DFT results

La2GaSb in Cmcm, #63 by r2SCAN+rVV10 → reflectance (450 nm) 43 %, reflectance (550 nm) 41 %, reflectance (633 nm) 44 %, reflectance (650 nm) 43 %
Y2MgSnC in P4/mmm, #123 by r²SCAN → reflectance (450 nm) 43 %, reflectance (550 nm) 48 %, reflectance (633 nm) 44 %, reflectance (650 nm) 44 %
BaSrNiZn in R3m, #160 by r2SCAN+rVV10 → reflectance (450 nm) 52 %, reflectance (550 nm) 57 %, reflectance (633 nm) 60 %, reflectance (650 nm) 60 %
LaCu3Ru4O12 in Im-3 by r²SCAN → reflectance (450 nm) 23 %, reflectance (550 nm) 23 %, reflectance (633 nm) 32 %, reflectance (650 nm) 31 %
Ag2GaTeSe4 in P1, #1 by r2SCAN+rVV10 → reflectance (450 nm) 36 %, reflectance (550 nm) 38 %, reflectance (633 nm) 34 %, reflectance (650 nm) 33 %
YRu2GeSi in I4mm, #107 by r²SCAN → reflectance (450 nm) 38 %, reflectance (550 nm) 46 %, reflectance (633 nm) 47 %, reflectance (650 nm) 47 %
MgPd5In2 in I4/mmm, #139 by r²SCAN → reflectance (450 nm) 50 %, reflectance (550 nm) 56 %, reflectance (633 nm) 64 %, reflectance (650 nm) 65 %
Mg3Pt2 in Immm, #71 by r²SCAN → reflectance (450 nm) 49 %, reflectance (550 nm) 45 %, reflectance (633 nm) 50 %, reflectance (650 nm) 52 %
Y3Si4 in Cmcm by r²SCAN → reflectance (450 nm) 51 %, reflectance (550 nm) 50 %, reflectance (633 nm) 55 %, reflectance (650 nm) 56 %
LiPd3Al in Cmcm, #63 by r²SCAN → reflectance (450 nm) 51 %, reflectance (550 nm) 56 %, reflectance (633 nm) 65 %, reflectance (650 nm) 66 %
Sr5AgGa2 in I4/mcm, #140 by r²SCAN → reflectance (450 nm) 59 %, reflectance (550 nm) 63 %, reflectance (633 nm) 57 %, reflectance (650 nm) 57 %
Zr6IrZn in R-3 by r²SCAN → reflectance (450 nm) 58 %, reflectance (550 nm) 64 %, reflectance (633 nm) 63 %, reflectance (650 nm) 63 %